DFT results

Crystal; Space group; Theory; Remark; Result
Mg2O6ScTa; #25; DFT (LDA); doubtful: it relaxed to a cell whose proportions differ from the given one's by over 8%; directionally averaged hole effective mass (harmonic mean) 1.299 m₀
GeSc2Se2Te2; #5; PET-OMat-S (machine-learned potential); -; E_f -0.98 eV atom⁻¹